Calculated properties

At the hybrid DFT (HSE06) level, a Si vacancy (V_Si) near the interface of SiO2 with the polar basal faces of 4H-SiC (1.3 Å beneath the SiO2-covered (000-1) C face of 4H-SiC, interface 2, site coordinated to 4 C) (remark: one site in one model; the defect moves or rebonds away from this site; this method missed its lab check) shows an isotropic hyperfine constant a_iso for C-13 on the atom carrying the most spin, charge state +1 of 111.7 MHz.